Ti2CoNi3Al10 (space group Amm2); HSE12s; V/N 14 A^3/atom
MgAlB4 (space group P6/mmm), (11-20) surface plane, 7.6 Å thick film; r2SCAN meta-GGA; density of states within about 0.2 eV of the Fermi energy 0.202 states/eV per atom
ZrTiGe2O8 (space group Cmm2); HSE06 hybrid DFT; a-axis length 6.381 Å; lattice constant b 6.491 Å; cell length c 6.017 Å; ρ_calc 5.495 g/cc; average nearest-neighbor distance 1.911 Å; shortest interatomic distance 1.868 Å
orthorhombic AgGaS2; SevenNet-0 (machine-learned potential); ΔEf -0.5 eV/atom [experiment: AgGaS2 (I-42d): formation enthalpy -302.8 kJ/mol (298 K, EMF)]
Rh2O3(II)-type Ga2O3, (010) surface plane, 7.5 Å thick film; r2SCAN meta-GGA; CBM depth below vacuum 5.3 eV [experiment: Ga2O3 (C2/m): electron affinity 4 eV (approximate)]
Hf5Te4 (space group I4/m); HSE06 hybrid DFT (remark: doubtful: it includes the strain energy of another functional's geometry); ΔEf -0.7 eV/atom
Fe3PtNi2 (space group P4/mmm), (110) surface plane, 7.3 Å thick film; HSE06 hybrid DFT; electron work function 4.6 eV
Sr2AlNbO6 (space group Fm-3m), Mo-on-Al substitution, 1 out of 4; vdW-DF-cx; total magnetic moment per cell 2.994 μ_B; largest on-site spin moment 1.728 μ_B
Pt5PbSi (space group P4/mmm), neutral Pb self-interstitial, 28-atom supercell; r2SCAN meta-GGA; density of states within about 0.4 eV of the Fermi energy 0.334 states/eV per atom
Mn4Co3Ni (space group I4/mmm), (100) surface plane, 10.0 Å thick film; PET-OMat-S (machine-learned potential); γ_surf 2.3 J/m2
Ca4GeSe5 (space group I4), neutral F interstitial, 30-atom cell, from the pure elements; r2SCAN meta-GGA; ΔEf -2.6 eV
Au2Ag (space group Cmcm), (100) surface plane, 4.1 Å thick film; r2SCAN meta-GGA; average nearest-neighbor distance 2.816 Å; slab thickness between the outermost nuclei 2.404 Å; shortest interatomic distance 2.811 Å
SrTeO4 (space group C2/c), neutral O vacancy (next to 1 Te), 24-atom supercell; HSE06 hybrid DFT; average nearest-neighbor outward relaxation at the defect site -0.034 Å; maximum host-atom displacement Δr_max 0.291 Å
chalcopyrite CdGeAs2, Bi-on-Ge substitution, 1 out of 10; r2SCAN meta-GGA; a-axis length 6.007 Å; cell length c 11.47 Å; average distance from the dopant site to its 4 nearest neighbors 2.762 Å; ΔV_atom/V_atom 2.433 %
Ba2Y4Se3S3 (space group C2/m); r2SCAN meta-GGA; density of states within about 0.4 eV of the Fermi energy 0.393 states/eV per atom; mixing enthalpy with respect to P-3m1 BaY2S3 and P-3m1 BaY2Se3 13.69 meV atom⁻¹
MgTiNi2Bi2 (space group I-42d); DFT (PBEsol); ΔEf -0.3 eV/atom